First-principles data

- auric chloride [P2$_{1}$/c]: HSE06+D3(BJ) calculated minimum direct band gap 2.375 eV
- NiCdRbCsF$_{6}$ [F-43m], ferromagnetically ordered: AM05 maximum local spin moment 1.652 Bohr magnetons